DFT results

Formula & Space group & Method & Theoretical band gap with SOC [eV] \\
\hline
AgIrTe4 & P2/m & HSE06 & 0.00 \\